Computed values

Formula & Symmetry & Case & Functional & Result \\
\hline
TiC(10-10) slab & P6_3/mmc & 12.4-Å-thick slab & DFT (PBEsol) & mean distance to the nearest neighbour 2.043 Å; distance between the film's outermost nuclei 10.24 Å; shortest distance between two atoms 2.019 Å \\
Ti2N2O & Cmc21 & - & DFT (PBEsol) & volume 16.3 Å³ per atom \\